Task: estimate the r2SCAN+rVV10 result for nickel chromium thorium nitride (Ni2CrTh4N7) [Immm, No. 71].
Answer: calculated E_gap 0.00 eV

Task: estimate the r²SCAN result for the (110) intermetallic NiGa2 surface [Im-3m, No. 229] (NM calculation).
Answer: work function Φ 4.57 eV

Task: estimate the HSE06 result for Li4Zn2InSbS8 [C2, No. 5].
Answer: calculated E_gap 2.29 eV

Q: What does r²SCAN give for KHf2(AsO4)3 [R-3c, No. 167]?
A: The average volume per atom is 16.1 Å³ per atom.

Q: What does r2SCAN+U give for Ni2SnO4 [Fd-3m]?
A: The theoretical density is 6.38 g/cm3 and the energy relative to the most stable decomposition products is 65 meV atom⁻¹.

Q: What does r2SCAN+U+rVV10 give for the (100) surface of NaCuO2 [C2/m]?
A: The VBM depth below vacuum is 5.81 eV.

Q: What does r2SCAN+rVV10 give for indium gallium aluminum oxide (InGa2AlO6) [Pna21, No. 33]?
A: The net magnetization is 0.00 μ_B/atom.

Q: What does r²SCAN give for Pt2FeIn [P4/mmm]?
A: The theoretical density is 14.67 g/cm3, the energy relative to the most stable decomposition products is 123 meV atom⁻¹, the E_coh is 4.97 eV per atom and the density of states at the Fermi level is 0.60 per eV per atom.

Q: What does r2SCAN+rVV10 give for B2AsP [P3m1, No. 156]?
A: The average volume per atom is 12.6 Å³ per atom.

Q: What does r2SCAN+rVV10 give for La2PbSb3Se2 [C2/m, No. 12]?
A: The E_f is -1.20 eV per atom.

Task: estimate the r2SCAN, from the Fermi surface result for ReCo3Al4 [R-3m].
Answer: mean free-carrier plasma frequency ωpl 4.34 eV

Task: estimate the HSE06 result for La8YGa7O24 [R-3].
Answer: average volume per atom 12.2 Å³ per atom

Q: What does HSE06 give for Ni2SiO4 [Pnma, No. 62]?
A: The calculated E_gap is 5.13 eV.

Q: What does r2SCAN+rVV10 give for Na2Sr3CaZn5Si5 [R3m, No. 160]?
A: The net magnetization is 0.00 μ_B/atom.

Q: What does the study of a defect (r2SCAN+rVV10, against HSE06's band edges) give for the H(i) defect in Cu3P4S3I3 [Pnma, No. 62]?
A: The H⁺ interstitial formation energy at the valence band edge is 0.90 eV and the E_form (mid-gap Fermi level, growth conditions favoring the defect) is 1.65 eV.

Q: What does the study of a defect (r2SCAN, against HSE06's band edges) give for the Au(i) defect in zinc gallium aluminum oxide (Zn4Ga3Al5O16) [P2, No. 3]?
A: The E_form (mid-gap Fermi level, growth conditions favoring the defect) is 6.14 eV and the formation energy of interstitial Au at mid-gap, referenced to elemental Au is 6.14 eV.